Q: What does HSE12s give for an Ag-on-Rh substitution (site 1 of 2) in CoRh5La8 (I-4) (1 out of 10)?
A: The electronic density of states near the Fermi level (within about 0.4 eV) is 0.497 states/eV per atom.